DFT results

Task: estimate the GGA-PBEsol result for Sn₂Ge₅Te₇ (R3̄m).
Answer: atomic volume 27 Å3/atom